When VYBa$_2$O$_6$ (Fm$\bar{3}$m) is calculated with r²SCAN shifted to the HSE06 gap, the absorption threshold for vertical transitions at α = 10 μm⁻¹ is 3.36 eV, the α at 589 nm (direct transitions only) is 0.00 per μm and the ideal solar cell efficiency for a 0.5 μm thick absorber with direct absorption only is 3.2 %.
We ran r²SCAN on GaZn$_2$Ca$_3$ (P4/mmm) (remark: metallic, and in good metals electrons carry most of the heat) and found that its B/G ratio is 1.41, its longitudinal speed of sound is 4.54 km s⁻¹, its shear wave velocity is 2.74 km s⁻¹, its Debye velocity is 3.03 km s⁻¹, its Debye characteristic temperature is 311 K and its amorphous limit of the lattice thermal conductivity is 0.66 W m-1 K-1.